LiCuGa₂SeS₃ in P1 | DFT-r2SCAN | E_f -0.93 eV per atom
Ir₄Ni in Immm | PBEsol+DMFT | largest persistent d-electron local moment in the paramagnet 0.148 μ_B | largest instantaneous d-shell moment m_inst 1.058 μ_B | mass enhancement factor 1.143
ZnSn₂C₃N₆ in C2/m, P = 16 GPa | DFT-r2SCAN | cell volume per atom 11.7 Å³ per atom
SnGeO₄ in Cmmm | DFT-HSE06 | theoretical band gap E_g 3.06 eV
WMoS4 in P-6m2, -3% uniaxial strain along [11-20] | rev-vdW-DF2 (remark: without LO-TO splitting) | highest Γ-point phonon frequency 464 cm^-1
ScRhAu₄ in C2/m | DFT-PBEsol | crystallographic density D_x 15.64 g/cm³ | average distance from each atom to its closest neighbor 2.785 angstrom | unit-cell parameter a 5.028 angstrom | b 8.590 angstrom | lattice parameter c 4.975 angstrom | lattice angle β of the conventional cell 112.3 °
SnSi₄Ge₅ in Imm2 | r2SCAN+SOC | cell volume per atom 22.6 Å³ per atom
GaAl3P3Sb in Amm2 | PBEsol+D3(BJ) | theoretical band gap E_g 0.31 eV
MgAl₂Se₄ in I4̄2m | PET-OMat-S+D3(BJ) (machine-learned potential) | cell volume per atom 24.5 Å³ per atom
magnesium telluride (MgTe) in Pmmn | DFT-r2SCAN | crystallographic density D_x 3.509 g/cm³ | average distance from each atom to its closest neighbor 2.783 angstrom | unit-cell parameter a 4.557 angstrom | b 14.06 angstrom | lattice parameter c 6.735 angstrom | mean bond length between the Te site and its 4 nearest neighbours 2.797 angstrom [measured: MgTe (phase not stated): density = 3.86 g/cm³]
TaIrGa₅ in P4/mmm, with the lattice vectors of ZrIrGa₅ | DFT (LDA) | theoretical band gap E_g 0.00 eV
SrMgAg₂ in R3̄m | BLYP | electronic DOS in a window of about ±0.2 eV centered on the Fermi energy 0.471 states/eV per atom | mean carrier speed at the Fermi energy 7.454 10⁵ m/s
CuAu-ordered InGaSb₂, superlattice period 1 + 1 | SOGGA | cell volume per atom 31.2 Å³ per atom
SrRuZn in P-6m2 | AM05 | E_f 0.36 eV per atom
Cd₃HgSb₄As₄ in R3m, under biaxial strain of +4.5% in the (0001) plane | CHGNet 0.3.0 (machine-learned potential) (remark: doubtful: it relaxed to a cell whose proportions differ from the given one's by over 8%) | lowest q = 0 optical phonon frequency ν_opt (minus sign if imaginary) -35.22 cm^-1
TiNbAl₄ in F4̄3m | DFT-r2SCAN | room-temperature resistivity 22.7 μΩ-cm
Mg₂AsI in R3m | DFT-PBEsol | E_f -0.74 eV per atom
bismuth selenide (Bi₂Se₃) in R3̄c | rev-vdW-DF2 | theoretical min. direct gap 0.997 eV [measured: Bi2Se3 (tetradymite, R-3m): band gap = 0.27 eV (298 K)]
CaSnSe₂ in R3̄m | DFT (LDA) | theoretical band gap E_g 0.82 eV
Lu₃ScS₄F₄ in I4mm | MVS | average electron effective mass 0.46 mₑ
Ge₇Si in P4̄3m | DFT-HSE06 | theoretical band gap E_g 0.88 eV
CuC2NH2Br in P-1, +2.4% biaxial strain in the (010) plane, other dimensions held | r2SCAN+D3(BJ) | average distance from each atom to its closest neighbor 1.449 angstrom | minimum first-shell coordination distance d_min of H 1.083 angstrom | d_max from H to its first coordination shell 1.083 angstrom
Sr₂SF₂ in P3̄m1 | DFT-r2SCAN (remark: doubtful) | harmonic mean of the directional hole effective masses 1.542 mₑ
InCu in P6₃/mmc | HSE03 | lowest q = 0 optical phonon frequency ν_opt (minus sign if imaginary) 91.88 cm^-1